{"formula": "MgMnO6V2", "sg": "C2/c, No. 15", "xc": "HSE06 hybrid DFT", "computed band gap [eV]": 2.21}
{"formula": "CoPd3", "sg": "Pm-3m, No. 221", "xc": "r2SCAN meta-GGA", "volume [Å³/atom]": 14.2}
{"formula": "CoO6Sr2Y", "sg": "I4/mmm, No. 139", "xc": "HSE06 hybrid DFT", "computed least direct gap [eV]": 1.84}
{"formula": "CGa2Mn2Y", "sg": "P4/mmm, No. 123", "xc": "r2SCAN meta-GGA", "electrons per atom (filled shells, Ga 4p)": 2.4, "band centre from the Fermi level (filled shells, Ga 4p) [eV]": -3.04, "electrons per atom (filled shells, C 2p)": 3.4, "band centre from the Fermi level (filled shells, C 2p) [eV]": -3.98}
{"formula": "Cl6CsRe", "sg": "C2/c, No. 15", "xc": "r²SCAN+rVV10", "site moments (Re) [μB]": 1.24}
{"formula": "K3O8Tl3Zr", "sg": "R-3m, No. 166", "xc": "r2SCAN meta-GGA", "volume [Å³/atom]": 16.5}
{"formula": "HfTi3Bi2As2", "sg": "P3m1", "xc": "r2SCAN meta-GGA", "states at the Fermi level per eV per atom of its element (Hf 5d)": 0.46, "states at the Fermi level per eV per atom of its element (Ti 3d)": 0.72, "states at the Fermi level per eV per atom of its element (Bi 6s)": 0.006, "states at the Fermi level per eV per atom of its element (Bi 6p)": 0.048, "states at the Fermi level per eV per atom of its element (As 4s)": 0.001, "states at the Fermi level per eV per atom of its element (As 4p)": 0.022}
{"formula": "Bi4As2S3", "sg": "P-3m1", "xc": "r²SCAN+rVV10", "elastic constant (C11) [GPa]": 110, "elastic constant (C12) [GPa]": 29.6, "elastic constant (C13) [GPa]": 24.9, "elastic constant (C33) [GPa]": 47.9, "elastic constant (C44) [GPa]": 27.1, "elastic constant (C14) [GPa]": -13.7}
{"formula": "GaMg4Rh2Si", "sg": "P-6m2, No. 187", "xc": "r2SCAN meta-GGA", "electrons per atom (filled shells, Rh 4d)": 8.7, "band centre from the Fermi level (filled shells, Rh 4d) [eV]": -2.62, "electrons per atom (filled shells, Ga 4s)": 1.4, "band centre from the Fermi level (filled shells, Ga 4s) [eV]": -6.71, "electrons per atom (filled shells, Ga 4p)": 2.8, "band centre from the Fermi level (filled shells, Ga 4p) [eV]": -2.92}
{"formula": "AgHgPuO5", "sg": "C2/c", "xc": "r2SCAN meta-GGA", "formation energy [eV/atom]": -1.42}
{"formula": "Ba4FeGa2S6F4", "sg": "Pnma", "xc": "r2SCAN meta-GGA", "electrons per atom (filled shells, Ga 4p)": 1.2, "band centre from the valence band top (filled shells, Ga 4p) [eV]": -4.07, "electrons per atom (filled shells, S 3p)": 4.9, "band centre from the valence band top (filled shells, S 3p) [eV]": -2.80, "electrons per atom (filled shells, F 2p)": 5.7, "band centre from the valence band top (filled shells, F 2p) [eV]": -5.06}
{"formula": "Au6CsRb3S5", "sg": "P31m, No. 157", "xc": "r²SCAN+rVV10", "field gradient Vzz (Cs) [×10²¹ V/m²]": -7.65, "field gradient's asymmetry (Cs)": 0.00, "quadrupole coupling size (Cs) [MHz]": 0.634, "highest NQR line (Cs) [MHz]": 0.136, "field gradient Vzz (Rb) [×10²¹ V/m²]": 2.21, "field gradient's asymmetry (Rb)": 0.85}
{"formula": "La4Pd3Sn", "sg": "Pmm2", "xc": "r2SCAN meta-GGA", "shear modulus [GPa]": 18.5, "Young's modulus [GPa]": 50.6, "Poisson ratio": 0.37, "density [g/cm³]": 7.52, "hydrostatic bulk modulus [GPa]": 65.4, "universal anisotropy index": 0.47}
{"formula": "Ra2PuSnO6", "sg": "Fm-3m", "xc": "r²SCAN+U", "electrons per atom (filled shells, Pu 6d)": 1.7, "band centre from the valence band top (filled shells, Pu 6d) [eV]": -3.55, "electrons per atom (filled shells, Pu 5f)": 4.8, "band centre from the valence band top (filled shells, Pu 5f) [eV]": -1.34, "electrons per atom (filled shells, Sn 5s)": 0.7, "band centre from the valence band top (filled shells, Sn 5s) [eV]": -6.73}
{"formula": "AlBa2InPt6", "sg": "R-3m, No. 166", "xc": "r2SCAN meta-GGA", "permittivity at 633 nm (ε1)": -1.8, "permittivity at 633 nm (ε2)": 19}
{"formula": "CuOPU", "sg": "P4/nmm, No. 129", "xc": "r2SCAN meta-GGA", "density [g/cm³]": 9.75}